DFT results

Formula & Symmetry & System & Functional & Electron affinity [eV] \\
\hline
WMoS4 & Cm & sheet, 1 layer & DFT (PBE) & 4.03 \\